crystal & symmetry & system & method & remark & result \\
\hline
amorphous indium gallium oxide (In:Ga = 1:1 in atomic ratio) with interstitial hydrogen & - & charge -1, H coordinated by 2 In (1.77 Å, 2.15 Å), nearest-neighbour O of H at 2.54 Å & r2SCAN & a learned potential made the glass; this method's wavenumbers just missed their lab check & frequency of the highest harmonic H mode 1684 cm^-1; Bader charge on H -0.42 e \\
O-site F dopant in low-density a-InGaZnO₄ (5.53 g/cc) & - & on the site of a host O formerly bound to In (2.13 Å), In (2.16 Å), In (2.22 Å) and In (2.34 Å) & HSE06 (relaxed in HSE06) & a learned potential made the glass; not checked against measurements; one site in one model; the ion has left its site, so it's more like an interstitial near a neutral vacancy; includes a lasting rearrangement of the glass & trap depth E_c − E_t (+/−) -0.06 eV \\
amorphous SiO₂ with 4.1 OH/nm² & - & reaction O-[C3H9Si]* + TaCl5 → O-TaCl4* + [C3H9Si]Cl at a full inhibitor layer of (dimethylamino)trimethylsilane (bound by SiMe3(NMe2) + H* → SiC3H9* + C2H7N; 2.8 per nm²), A = 1.45 nm², P = 10 Pa & transition-state theory on HSE06-D3(BJ)//r²SCAN+rVV10 & not checked against measurements; an unconfirmed saddle; one patch of a glass that a learned potential made; the slab has a lower form; with estimated vibrations & log10 of the net rate per site in s⁻¹ at 250 °C, ignoring competing reactions -8.4; log10 of the net rate per site in s⁻¹ at 400 °C, ignoring competing reactions -6.3; log10 of the net rate per site in s⁻¹ at 550 °C, ignoring competing reactions -4.8 \\
an isolated pair of neutral N and Se atoms & - & lowest electronic state found, classical scattering by the repulsive part of the potential, by centre-of-mass energy & scalar-relativistic ωB97M-V & not checked against measurements & σ_m at 100 eV 2.46 Å²; σ_m at 300 eV 1.42 Å²; σ_m at 1000 eV 0.649 Å²; σ_m at 3000 eV 0.284 Å² \\
clean Ru(0001) & - & surface Ru atom (bonded to 2 H and 9 Ru; level with the adsorbate-free surface's top heavy atom) beside the adsorbed product of the step SiH2Cl* → SiH2* + Cl* (earlier: SiH2Cl2 dissociates at its bond to Cl), θ = 0.99 nm⁻² & r²SCAN on r²SCAN+rVV10 geometries & two H had left the Si atom beforehand, which the equation doesn't show; the product may have lower forms & ground-state QTAIM charge of Ru 0.10 e; q_Bader(Ru) with the core hole (hole charge included) -0.20 e \\
a-Al₂O₃ with 7.2 F/nm² & - & reaction Al* + 3 F* + Ga(NMe2)3(g) → Al vacancy + AlF2(NMe2)(g) + GaF(NMe2)2(g) at a top Al atom (originally bonded to 2 O and 2 F), 1.11 nm² slab cell & rev-vdW-DF2//r²SCAN+rVV10 & r2SCAN+rVV10 missed its lab check on which materials etch; one patch of a glass that a learned potential made; the surface is metastable, as it has a lower form & overall reaction energy per removed atom 2.91 eV \\
AlCl₃ on W(110) precovered with 0.5 ML O in threefold hollow sites, (2×1) cell & - & molecular adsorbate, areal density 0.88 nm⁻² & RPA@PBEsol//r²SCAN+rVV10 & not checked against measurements; counts from the monomer, though the vapour can be largely dimers; at best metastable, as a reacted form is lower in r2SCAN+rVV10 & electronic adsorption energy ΔE_ads, exothermic negative -1.71 eV \\
single Pt atom on a free-standing 1H-MoS₂ sheet one layer thick, with one S vacancy on its upper face, stretched 6% biaxially & - & - & rev-vdW-DF2 on r²SCAN+rVV10 geometries & not checked against measurements & top-to-bottom penetration barrier (E_b) from the as-landed adsorbed state 2.33 eV; through-layer migration barrier for an atom landing on the lower face, relative to its landing site 0.39 eV \\
clean Cu(111) & - & F atom (in F3S, which has no bond to the surface; bonded to S; one of 3 alike) of reacted SF6 (split into F3S (with no bond to the surface) and 3 × F (on Cu)), θ = 1.14 nm⁻² & r²SCAN ΔSCF on r²SCAN+rVV10 geometries & its lab check passed, but had no case like this; other products may be lower; a charge-transfer final state, so the main line may lie higher & Fermi-referenced F 1s XPS binding energy calibrated to a single measured peak 687.53 eV \\
amorphous HfO₂ capacitor with TaN(001) electrodes & - & N atom (bonded to 5 Ta at 2.22 to 2.45 Å and 1 Hf at 2.36 Å; in the electrode's outer plane) in a stack & r2SCAN & one small model of the interface & ground-state QTAIM charge of N -1.80 e \\
Si(100)-(2×1), with one NH2 and one H on each dimer, and every NH2 on the same side of the row & - & surface N atom (bonded to 2 H and Si, and to Mo of the adsorbate; 0.1 Å below the adsorbate-free surface's top heavy atom; N-Si 1.80 Å, N-adsorbate Mo 2.35 Å) beside intact adsorbed MoO2Cl2, coverage 0.85 per nm² & HSE06 ΔSCF on r²SCAN+rVV10 geometries & its lab check passed, but had no case like this; at best metastable, as a reacted form is lower & N 1s core ionization energy (relative to the vacuum level of the surface with no adsorbate, calibrated using one experimental peak) 403.20 eV \\
amorphous In-Ga-Zn oxide (In:Ga:Zn = 5:1:6) & - & O atom (bonded to 4 Zn at 1.89 to 2.03 Å) (the lower in coupling of 2 such), defect-free, quenched sample 2 & LAK on r²SCAN geometries & such values missed their lab check; a learned potential made the glass & C_Q (e²qQ/h) of ¹⁷O -1.07 MHz \\
180° polarization domain wall on the (010) plane of orthorhombic Hf₀.₅Zr₀.₅O₂ (space group No. 29, Pca2_1) & - & with the tetragonal pattern reversed and the polar layers in register, which is locally Pbca, cations ordered in planes that alternate along c, at -3% biaxial strain across the polar axis & HSE06 on r²SCAN+rVV10 geometries & not checked against measurements & computed band gap (of a single domain, on the supercell's k-mesh) 5.62 eV; computed band gap (with the walls, on the supercell's k-mesh) 5.60 eV; ΔE_VBM relative to a single domain -0.01 eV; conduction band edge energy referenced to the single-domain conduction band edge -0.03 eV \\
Ca/F co-substituted anatase TiO₂ with 1 Ca on the Ti sublattice and 2 F on the O sublattice per 8 f.u. & - & most stable arrangement identified, cell fully relaxed at 0 GPa & HSE06 on r²SCAN+rVV10 geometries & the same calculation in r2SCAN+rVV10 missed its lab check; these methods wrongly put other TiO2 phases below rutile & energy difference ΔE relative to the rutile structure -136.1 meV per formula unit \\
TaC & Fm-3m & N migration by the interstitial mechanism, under 1 bar each of NH3 and H2, as if the solution stayed dilute and no compound formed & RPBE + harmonic transition-state theory on rescaled r²SCAN geometries and vibrations & not checked against measurements & log10 permeability in atoms/(m·s) at 100 °C -54.9; log10 permeability in atoms/(m·s) at 400 °C -19.8; log10 permeability in atoms/(m·s) at 800 °C -3.4 \\
wurtzite Al0.75Sc0.25N with Y on 8.33% of the cation sites & - & (0001) film at +1% biaxial strain, one quasi-random Al32Sc12Y4N48 cell, uniform polarization reversal through the layered hexagonal structure & r²SCAN+rVV10 & - & c-axis spontaneous polarization, half the polarization change on switching 102.3 μC/cm2; average relative displacement of anions and cations on polarization reversal 0.993 angstrom; anion effective charge Z_eff averaged over its displacement -3.05 e \\
gaseous SiFBr2⁺ & - & singlet, cation of: dibromofluorosilyl radical & ωB97X-D3(BJ) & - & Si–F distance 1.545 angstrom; Si–Br interatomic distance (central atom to ligand) 2.087 angstrom; angle Br-Si-Br 125 deg; ∠Br–Si–F 117 deg \\
initially bare wurtzite ZnO(101̄0) with 1.5 × 10¹⁴ O cm⁻² each replaced by 2 F & - & 1.34 nm² slab cell & RPBE//r²SCAN+rVV10 & - & change in the vacuum level from the unmodified surface, with potentials aligned deep in the slab 0.43 eV \\
near-interface oxygen vacancy in the a-HfO₂/a-InGaZn₄O₇ stack with 2 Al substituted for 2 Hf next to the vacancy & - & at a depth of 0.2 Å in amorphous HfO₂ from interface 1 & HISS & one site in one model; the defect moves or rebonds away from this site; a lower structure may be missing; includes a wider rearrangement of the stack; a hybrid's energy for a metal is a doubtful reference; not checked against measurements & passivation reaction energy (negative if exothermic) exchanging atoms with fcc Al and hcp Hf (Fermi level at mid-gap of amorphous InGaZn4O7) 8.61 eV \\
gaseous WCl3 & - & name: tungsten trichloride & r²SCAN-D4//ωB97X-D3(BJ) & not checked against measurements & vertical ionization energy 8.28 eV; VEA 1.35 eV; adiabatic electron affinity 1.73 eV; VDE of the anion 2.50 eV \\
Si₄O₅N₂ (amorphous) & - & reaction Si-N + HF → Si-F + H-N of one molecule with one Si-N bond, at one 1.84 Å Si–N bond selected for a low-energy product, attacked Si coordinated by 3 O and 1 N, leaving N by 3 Si at 110° and 142° to that bond & r²SCAN on r²SCAN+rVV10 geometries & not checked against measurements; a learned potential made the glass & energy of the pre-reaction complex relative to the gas-phase molecule and the bare glass 0.03 eV \\
m-HfO₂ & - & missing O atom neighboring C on the O site, charge -1, spin 1/2, on the O site with 4 Hf at a mean 2.20 Å and the O site with 3 Hf at a mean 2.08 Å, about C1 symmetry, nucleus: Hf with 7 O at 2.05 to 2.26 Å, 3.37 Å from the atom with the most spin & PBEsol on HSE06 geometries & hardly checked against measurements for such a metal; the orbital term is left out, and may be large; the isotropic part lacks core polarization & isotropic hyperfine coupling constant of ¹⁷⁷Hf 21.1 MHz; dipolar ¹⁷⁷Hf hyperfine coupling constant T (A∥ = a_iso + 2T) 0.45 MHz \\
defect-free Si-O bonding site near the interface of an a-SiO₂ film on a-InGaZnO₄ (model 2) & - & 2.1 Å into the amorphous SiO2 from interface 1, total charge 0, reaction: Si-O + HCl → Si-Cl + H-O & HISS & one path at one site in one model; may include a change elsewhere in the stack; not checked against measurements & forward barrier height 1.68 eV; reverse reaction barrier 0.36 eV; reaction energy 1.32 eV \\
the gas-phase reaction MoO2Br2 + Si(OH)2(OSiH3)2 → MoO(OSi(OH)(OSiH3)2)(OH)Br2 & - & second reactant: a molecular model of a geminal silanol; surface modeled: silica & ωB97X-D3(BJ) & - & molar activation entropy from infinitely separated reactants along the singlet reaction path at 1 bar and 298 K -220.6 J/(mol K); change in zero-point energy on going from the free reactants to the singlet transition state -3.9 kJ mol⁻¹ \\
hydroxylated β-Ga2O3(010), with 5.8 terminal OH and 5.8 bridging OH per nm² & - & surface O atom (bonded to H and Ga, and to Hf of the adsorbate; 0.3 Å below the adsorbate-free surface's top heavy atom; one of 2 alike) beside the adsorbed product of the step O-H* + Hf(NEtMe)4 → O-Hf(NEtMe)3* + HNEtMe, coverage 0.73 per nm² & r²SCAN+rVV10 & the product may have lower forms & interatomic distance between bonded O and H atoms 0.96 angstrom; interatomic distance between bonded O and Ga atoms 1.85 angstrom; distance from surface O to the bonded Hf atom of the adsorbate 2.30 angstrom \\
electron-impact ion-pair formation from gas-phase HfHF₃ giving HfF₃⁺ and H⁻ & - & - & PBE0-D3(BJ)//ωB97X-D3(BJ) & not checked against measurements & thermodynamic energy threshold E_thr at 0 K 10.73 eV \\
Ni & - & substitutional Be & RPBE & - & m_loc (solute) 0.0 μB; change in total magnetic moment due to the defect -1.6 μB \\
Al3Sc & Pm-3m & free-standing 1.18 nm thick (111) film, 5 atomic layers, with 3.5 N atoms/nm² adsorbed in an ordered layer on the top face & r2SCAN & this method missed its lab check on elements' work functions & mean work function φ (upper and lower surfaces) 4.58 eV \\
clean TiN(100) & - & H2 adsorbed, A = 1.16 nm², P = 10 Pa & transition-state theory on optB88-vdW//r²SCAN+rVV10 & not checked against measurements & log10 of the equilibrium fractional coverage by the intact molecule at 250 °C, ignoring reactions -8.6 \\
LaNiIn & #189 & r2SCAN-optimized geometry & HSE06 + Boltzmann transport with a constant mean free path & the same calculation in r2SCAN missed its lab check; so anisotropic that a polycrystal's value can lie far from the mean & ordinary R_H (B ∥ a, B → 0, 295 K) 1.03 ×10⁻¹⁰ m³/C; low-field ordinary Hall coefficient R_H at 295 K for B ∥ c 10.3 ×10⁻¹⁰ m³/C; direction-averaged ordinary low-field Hall coefficient R_H at 295 K (negative for electrons) 4.11 ×10⁻¹⁰ m³/C \\
gas-phase reaction ReO3I → ReO3 + I & - & - & CCSD(T)//PBE0-D3(BJ) & - & bond dissociation enthalpy at 298 K 280.3 kJ mol⁻¹ \\
amorphous In-Ga-Zn-O (In:Ga:Zn = 5:1:3) & - & O atom (bonded to 2 In and 2 Zn; 3.88 Å from the defect) at interstitial H (charge +1; as a hydroxyl; nearest metals Zn at 2.4 Å, In at 2.7 Å, Ga at 2.8 Å, In at 2.8 Å and Zn at 3.0 Å) & LAK on r²SCAN geometries & such values missed their lab check; a learned potential made the glass & C_Q (e²qQ/h) of ¹⁷O 2.03 MHz \\